Calculated properties

An In atom (bonded to 6 O; 3.88 Å from the defect) at an O vacancy holding one H (charge +1; as H on metal; the missing O was bonded to 1 In and 2 Ga; nearest metals Ga at 1.9 Å, In at 2.2 Å, Ga at 2.4 Å, Ga at 2.9 Å and Ga at 3.5 Å) in amorphous In-Ga oxide (In:Ga = 1:1) was studied in r2SCAN meta-GGA (remark: not checked against measurements; a learned potential made the glass; without the cell's charged background, about 0.2 eV higher per unit of positive charge; with the core hole its sign may differ), where its initial-state In 1s binding-energy shift (relative to its element's mean in the defect-free film) equals 0.23 eV and its initial-state In 1s binding-energy shift (relative to the same atom without the defect) equals 0.24 eV.
Within r2SCAN meta-GGA, As on O's site in bixbyite In2O3 (Ia-3) (charge +3, As relaxed off the site, like an interstitial beside a vacancy) is found to have a displacement of As from the lattice site of 1.68 Å.
Within RPBE//r2SCAN+rVV10, the removal of one surface atom as ZnBr2(g) on HBr-adsorbed a-InGaZnO4 (6.0 HBr/nm², initially bare surface) (in-plane supercell area: 1.16 nm2) (remark: not checked against measurements; a rebuilt layer, which a real surface needn't reach; an upper bound; one patch of a glass that a learned potential made) is found to have a removal energy (at the easiest site found, with any ligands taken from the surface) of 0.23 eV.
Ag in an interstitial position (Ag_i) in zeta-Nb2O5 was studied in DD-RSH-CAM (remark: a lower state may be missing; less sure for a partly filled d or f shell; a charge may not be stable; this method missed its lab check), where its transition level above valence band (+3/+2) equals 1.47 eV, its transition level below conduction band (+3/+2) equals 3.35 eV, its transition level above valence band (+2/+1) equals 1.68 eV and its transition level below conduction band (+2/+1) equals 3.14 eV.
The recoil ejection of C from the surface of H-saturated 4H-SiC(0001) in which each topmost Si carries one H (kick 50° from the outward normal at a random open azimuth to the C atom with 4 C-Si bonds to the surface, 2.10 Å below the highest atom, 0.98 nm² cell at 0 K) was studied in r2SCAN meta-GGA (remark: on a coarse k-mesh that may miss the band edges), where its theoretical band gap of the slab (before the kick) equals 3.14 eV.
Within ωB97M-V//ωB97X-D3(BJ), the entrance-channel complex of the gas-phase RuCl2(CO)3 + Zn(C2H5)2 → Ru(C2H5)Cl(CO)3 + Zn(C2H5)Cl exchange reaction (2S+1 = 1) (remark: not checked against measurements) is found to have an enthalpy at 298 K relative to the separated reactants of -65.8 kJ/mol.
Within RPBE, Co on the Al site at the CSL interface between Al-terminated θ-CuAl2(001) and O-terminated α-quartz SiO2(0001) (Γ = 1/1.08 atoms/nm², 3:5 interface supercell, twisted by 15°, SiO2 lattice strained 3.5% and -0.4%) (remark: the same calculation in r2SCAN missed its lab check; an idealized interface, with no sites tried inside the SiO2; the partner has distorted; the fracture surfaces are metastable; may depend strongly on the coverage; the conductor would break within itself first; the bare oxygen-rich face may have a lower form) is found to have a Rice-Wang change in the work of separation per solute atom (negative if embrittling) (solute on the CuAl2 fracture surface) of 0.81 eV.
Within HISS, a regular Ge-Ge bond plus O near the nitrided-GeO2-on-Ge(001) interface (1.1 Å on the germanium side of interface no. 2) (remark: one site in one model; the defect moves or rebonds away from this site; not checked against measurements) is found to have a binding energy (positive if bound) relative to a free O atom (charge 0 before and after) of 4.82 eV, a binding energy (positive if bound) relative to a free O atom (Fermi level at the VBM of Ge) of 4.82 eV, a binding energy (positive if bound) relative to a free O atom (Fermi level at mid-gap of Ge) of 4.82 eV and a binding energy (positive if bound) relative to a free O atom (Fermi level at the CBM of Ge) of 4.82 eV.
Within r2SCAN meta-GGA, Pb-doped InP (F-43m, 3.1×10²⁰ cm⁻³, 1.56% of In sites substituted) (ordered doping with neutral centers, lattice parameters constrained to undoped r2SCAN+rVV10 values, excluding spin-orbit coupling) (remark: not checked against measurements) is found to have a theoretical mean energy of the majority-spin Pb s level in the gap (above the valence band edge) of 1.03 eV, a theoretical bottom of the majority-spin Pb s level in the gap (above the valence band edge) of 0.95 eV, a theoretical top of the majority-spin Pb s level in the gap (above the valence band edge) of 1.08 eV, a filling of the majority-spin Pb s level in the gap of 95 % and a share on Pb of the majority-spin Pb s level in the gap of 26 %.
C at an interstitial site near the interface between (11-20)-oriented 4H-SiC and its SiO2 overlayer (defect bonded to 2 O and 1 Si at q = +2 and to 2 O and 1 Si at q = -2, located in amorphous SiO2 2.5 Å from interface 2) was studied in HISS (remark: one site in one model; one charge is only metastable; includes a wider rearrangement of the stack; its rebonding leaves an atom further out short of a bond; the defect moves or rebonds away from this site; not converged with the cell's size; the same calculation in HSE06 missed its lab check), where its transition level above valence band of 4H-SiC (+2/+1) equals -0.25 eV.
Within r2SCAN with semicore states, an O atom (bonded to 1 In, 1 Ga and 2 Zn at 1.84 to 2.19 Å) in amorphous In-Ga-Zn oxide (In:Ga:Zn = 2:3:1) (defect-free, quenched sample 7) (remark: such values missed their lab check; a learned potential made the glass) is found to have a quadrupole coupling C_Q of ¹⁷O of -4.90 MHz.
B on C's site next to S on C's site in C (Fd-3m) (charge 0, spin 1/2, about Cs symmetry, nucleus: S with 3 C at 1.70 to 1.76 Å and 1 B at 1.72 Å, part of the defect and with the most spin) was studied in r2SCAN on HSE06 geometries (remark: the sign means little, as η is near 1), where its quadrupole coupling eQVzz/h of ³³S equals 15.7 MHz.